1. Al₄N₂AsSb [Pmm2, #25]: PET-OMAD-S (machine-learned potential) lowest optical phonon frequency at Γ (imaginary shown as negative) 47.17 1/cm
2. BaMg2Au2 [I4/mmm]: PBEsol lowest optical phonon frequency at Γ (imaginary shown as negative) 66.40 1/cm